Calculated properties

r²SCAN+rVV10//rev-vdW-DF2 predicts that the HCOOH* → CHOH* + O* step on the (0001) facet of Ru precovered with 1.3 hfac per nm² (1.59 nm² cell, hfac: hexafluoroacetylacetonate) (remark: the same calculation in rev-vdW-DF2 missed its lab check on clean surfaces' barriers; an adsorbed state may be short-lived) has an intrinsic activation energy of the surface step, from the adsorbed reactant of 1.06 eV.
optB88-vdW//rev-vdW-DF2 predicts that the reaction cyclo[C(O)CCHCHCCCH2CH2]* → CHCHCC(O)CH2CH2CC* on Ir(100) (remark: the same calculation in rev-vdW-DF2 missed its lab check) has an intrinsic activation energy of the surface step, from the adsorbed reactant of 0.86 eV.
optB88-vdW//rev-vdW-DF2 gives the dissociation of adsorbed CH₂N into adsorbed CH₂ and N on Mo/Si-terminated tetragonal MoSi₂(110) (remark: the same calculation in rev-vdW-DF2 missed its lab check) an intrinsic activation energy of the surface step, from the adsorbed reactant of 1.31 eV.
optB88-vdW//rev-vdW-DF2 gives *Al(CH₃)₃ → *Al(CH₃)₂ + *CH₃ on the Al-terminated (101̄1) facet of Ni₂Al₃ (remark: the same calculation in rev-vdW-DF2 missed its lab check; the saddle has no imaginary mode on a rigid slab; the top lies below the separated reactants or products) an intrinsic activation energy of the surface step, from the adsorbed reactant of -0.01 eV and a transition-state energy referenced to the vapour-phase reactant of -1.19 eV.
optB88-vdW//rev-vdW-DF2 gives the reaction Si3H8* → SiH3SiH2SiH2* + H* on Si-terminated PtSi(011) (axes b < a < c) precovered with 3.8 CH2CHCH2 per nm² (periodic surface cell of 1.58 square nanometres) (remark: the same calculation in rev-vdW-DF2 missed its lab check on clean surfaces' barriers; the saddle has no imaginary mode on a rigid slab) an intrinsic activation energy of the surface step, from the adsorbed reactant of 0.86 eV, a reverse activation barrier from the separately adsorbed products of 1.59 eV and a transition-state energy referenced to the vapour-phase reactant of 0.20 eV.
rev-vdW-DF2 predicts that the reaction HfCp2(NH)* → HfCp2N* + H* on Hf/N-terminated HfN(100) (remark: this method missed its lab check; an adsorbate's ring lies on the surface, and has nearly left its metal) has an intrinsic activation energy of the surface step, from the adsorbed reactant of 1.77 eV.
r²SCAN+rVV10//rev-vdW-DF2 gives the surface reaction AlI₃* → AlI₂* + I* on NiAl (110), Al/Ni-terminated, carrying 3.7 Cp per nm² beforehand (periodic surface cell of 1.64 square nanometres) (remark: the same calculation in rev-vdW-DF2 missed its lab check on clean surfaces' barriers; an adsorbed state may be short-lived; it may split as it lands; the barrier may be too high, as the path starts above the reactants' lowest state; the saddle has no imaginary mode on a rigid slab) an intrinsic activation energy of the surface step, from the adsorbed reactant of 1.63 eV.
rev-vdW-DF2 gives the reaction Rh(EtCp)(cod)* → Rh(cyclo[CH2CH2CHCHCH2CHCHCH])(EtCp)* + H* on Rh(211) precovered with 7.9 O per nm² (1.78 nm² cell, cod: 1,5-cyclooctadiene) (remark: this method missed its lab check on clean surfaces' barriers; the layer rearranges into a higher form than its reference, and a lower one may exist) an intrinsic activation energy of the surface step, from the adsorbed reactant of 1.16 eV and a transition-state energy referenced to the vapour-phase reactant of -0.39 eV.